{"formula": "TiCu2", "sg": "P6/mmm, No. 191", "case": "Mg dopant on a Ti site, 1-in-9 replacement", "xc": "HSE06", "density of states N(E) averaged over approximately EF ± 0.4 eV [states/eV per atom]": 0.494}